RhLaAs in P63/mmc, no. 194
functional: HSE06 hybrid DFT
lowest optical-branch frequency at the BZ center (negative for an imaginary mode): 37.06 cm-1